formula, symmetry, system, functional, remark, result
pristine CoSi2(111) terminated by a complete Si–Co–Si triple layer, -, "B atom (bonded to 3 Cl, and to Co of the surface) of intact adsorbed BCl3, surface concentration Γ = 0.91 nm⁻²", PBEsol ΔSCF on r2SCAN+rVV10 geometries, "its lab check passed, but had no case like this; at best metastable, as a reacted form is lower", "B 1s BE (vs. EF, one-point calibration to experiment) 192.07 eV"
pseudomorphic Cu on clean Ti-terminated TiN(111), -, -, PBEsol, the same calculation in r2SCAN+rVV10 missed its lab check on wetting; the slab's magnetism may be an artefact, "incremental formation energy per atom of layer 1 vs. unstrained bulk metal (negative values indicate wetting) -0.15 eV; energy cost per atom of growing monolayer 2 from strain-free bulk metal 0.36 eV; energy cost per atom of growing monolayer 3 from strain-free bulk metal 0.39 eV; change in surface energy on adding the first monolayer, relative to the bulk metal -0.31 J m-2; binding energy per atom of the first monolayer relative to free atoms (positive = bound) 4.22 eV"
electron-induced dipolar dissociation (DD) of an isolated BeI molecule into Be⁺ and I⁻, -, -, PBE0-D3(BJ)//ωB97X-D3(BJ), not checked against measurements, thermodynamic threshold energy at 0 K 8.59 eV
protolysis reaction MoCl5(g) + (CH3)2NNH2(g) → Mo(CH3N(CH3)NH)Cl4(g) + HCl(g), -, -, transition-state theory with Eckart tunneling on PW6B95-D3(BJ)//ωB97X-D3(BJ), "the same calculation in ωB97M-V missed its lab check on rates; overstated, as the saddle lies below the reactants", log₁₀[k∞(100 °C)/(cm³ molec⁻¹ s⁻¹)] -10.4; log₁₀[k∞(200 °C)/(cm³ molec⁻¹ s⁻¹)] -11.6; log₁₀[k∞(300 °C)/(cm³ molec⁻¹ s⁻¹)] -12.3; log₁₀[k∞(400 °C)/(cm³ molec⁻¹ s⁻¹)] -12.7
Σ77 (645)[11-2] symmetric tilt grain boundary in fcc Al, -, -, RPBE, not checked against measurements, work of separation 1.20 J m-2
gaseous Ag(N2), -, name: (dinitrogen)silver, ωB97M-V//ωB97X-D3(BJ), -, cation relaxation energy (E_relaxed − E_neutral geometry) -0.48 eV; change in anion energy upon geometry optimization from the neutral structure -0.06 eV
CH2C(CH)CH2 adsorbed on Ru(10-11), -, -, r2SCAN+rVV10//rev-vdW-DF2, the same calculation in rev-vdW-DF2 missed its lab check, "formation energy (reference species: CH4(g), H2(g)) 2.80 eV"
"amorphous Al2O3 with 7.2 OH per nm², carrying the product of MoF6 → MoF5* + F* (with one of the surface's O pulled off it and onto the Mo in the product's settled form, so that the unit has no bond to the surface)", -, "reaction MoOF5* + H2 → MoHOF4* + HF, 1.11 nm² supercell, gas pressure 10 Pa", transition-state theory on ωB97M-V//r2SCAN+rVV10, not checked against measurements; one patch of a glass that a learned potential made; the precursor's own reaction is doubtful; the slab has a lower form, "Arrhenius activation energy Ea with the adsorbed state as initial state, T = 250 °C 1.73 eV; log10 k_fwd (k_fwd in s⁻¹, adsorbed reactant) at 250 °C -5.7; common logarithm of the rate coefficient for the reverse process (per second) at 250 °C 1.7; Ea for desorption of the gaseous product (Arrhenius, 250 °C) 0.32 eV; common logarithm of k_des in s⁻¹ for the volatile product at 250 °C 12.6; log10 of the reactive uptake coefficient at 250 °C -19.0"
N_O defect in a-In-Ga-Zn-O with a cation ratio of In:Ga:Zn = 2:1:1, -, "site: O, original coordination: 4 In (2.10, 2.17, 2.19, 2.38 Å)", HSE06 (relaxed in HSE06), "a learned potential made the glass; not checked against measurements, and a related check on crystals missed; one site in one model; includes a lasting rearrangement of the glass", defect correlation energy U_eff -0.13 eV
bare molybdenum(110), -, "acetylacetone (enol) adsorbed, slab cell with a surface area of 1.12 nm²", transition-state theory on optB88-vdW//r2SCAN+rVV10, not checked against measurements, "molecular desorption activation energy from the local Arrhenius slope at 250 °C 2.46 eV; 150 °C rate constant for desorption as the intact molecule, as log10(k/s⁻¹) -9.0; 250 °C rate constant for desorption as the intact molecule, as log10(k/s⁻¹) -3.3; 350 °C rate constant for desorption as the intact molecule, as log10(k/s⁻¹) 0.4; 450 °C rate constant for desorption as the intact molecule, as log10(k/s⁻¹) 3.1"
ZnGaInO4, "P2/m, #10", "substitutional Cr impurity at the Ga site (Cr_Ga), Ga and Zn ordered in rows, charge +1, spin 1, about Cs symmetry, nucleus: Cr with 5 O at 1.75 to 2.09 Å, part of the defect and with the most spin", HSE06, "transition-metal guests' couplings missed their lab check; the orbital term is left out, and may be large", ⁵³Cr hyperfine tensor eigenvalue with the smallest absolute value 2.38 MHz; second-strongest principal component of the chromium-53 hyperfine interaction 37.4 MHz; ⁵³Cr principal hyperfine coupling constant (largest in magnitude) 39.0 MHz; core-electron part of the ⁵³Cr isotropic HFCC 54.9 MHz
InH(NH2) + H⁺ + 2e⁻ channel in the electron ionization of gas-phase InH2(NH2), -, -, CCSD(T)//ωB97X-D3(BJ), not checked against measurements, thermodynamic threshold energy at 0 K 16.67 eV
TaN, "P-6m2, #187", "F at an interstitial site (F_i), HF/H2 atmosphere at 1 bar per gas, in the absence of compound formation", r2SCAN, not checked against measurements, log₁₀ solubility of F (F/host atomic ratio) at 100 °C -55.1; log₁₀ solubility of F (F/host atomic ratio) at 400 °C -33.0; log₁₀ solubility of F (F/host atomic ratio) at 800 °C -22.7
reaction WF2(NH2)(g) + e⁻ → WF(NH2)⁺(g) + F⁻(g) + e⁻, -, -, CCSD(T)//ωB97X-D3(BJ), not checked against measurements; a ground state's spin is unsure, thermodynamic threshold energy at 0 K 9.87 eV
Σ29 (423)[11-2] coincidence site lattice symmetric tilt boundary in fcc silver, -, -, PBEsol, the same calculation in r2SCAN missed its lab check, excess energy of the grain boundary per unit area 0.649 J m-2
bulk solid NiCl2, R-3m, etch reaction NiCl2(s) + 2 HBr(g) → NiBr2(g) + 2 HCl(g), RPBE//r2SCAN+rVV10, only r2SCAN+rVV10 has a lab check's verdict, overall energy of reaction per atom etched 0.55 eV